| Compound | Space group | Case | Functional | Result |
|---|---|---|---|---|
| Pd₅S₅O₃ | #8 | at the lattice parameters of Ni₅S₅O₃ | r2SCAN meta-GGA | ⟨dNN⟩ 2.083 Å; d_avg (Pd site to first-shell neighbours) 2.156 Å |
| Mg₂CdZnO₄ | #156 | +2.4% (0001) biaxial strain, out-of-plane dimension fixed | r2SCAN meta-GGA | ⟨dNN⟩ 2.016 Å; minimum distance from Zn to its nearest neighbors 1.984 Å; distance from Zn to its farthest first-shell neighbor 2.041 Å |
| Mg₂LaTaO₆ | #148 | +3% uniaxial deformation along [11-20], cell otherwise fixed | HSE06 hybrid DFT | ⟨dNN⟩ 2.050 Å; minimum distance from Ta to its nearest neighbors 2.001 Å; distance from Ta to its farthest first-shell neighbor 2.009 Å |
| HfTaSnTe₆ | #156 | +3% uniaxial deformation along [1-100], cell otherwise fixed | r2SCAN+D3(BJ) | ⟨dNN⟩ 2.877 Å; minimum distance from Te to its nearest neighbors 2.841 Å; distance from Te to its farthest first-shell neighbor 2.934 Å |
| RuBi₄Br₂ | #87 | +3% (110) biaxial strain, out-of-plane dimension fixed | r2SCAN+D3(BJ) | ⟨dNN⟩ 2.879 Å; minimum distance from Ru to its nearest neighbors 2.769 Å; distance from Ru to its farthest first-shell neighbor 2.941 Å |
| Sn₂HfF₈ | #12 | +1.5% (001) biaxial strain, out-of-plane dimension fixed | rev-vdW-DF2 | ⟨dNN⟩ 2.070 Å; minimum distance from Hf to its nearest neighbors 1.999 Å; distance from Hf to its farthest first-shell neighbor 2.018 Å |
| TiNbMo6 | P4/mmm | +1.5% shear strain between [110] and [001] | r2SCAN meta-GGA | ⟨dNN⟩ 2.728 Å; minimum distance from Mo to its nearest neighbors 2.726 Å; distance from Mo to its farthest first-shell neighbor 2.759 Å |
| TiAg₆Al₅ | #65 | +1.5% (001) biaxial strain, out-of-plane dimension fixed | r2SCAN meta-GGA | ⟨dNN⟩ 2.809 Å; minimum distance from Al to its nearest neighbors 2.759 Å; distance from Al to its farthest first-shell neighbor 3.004 Å |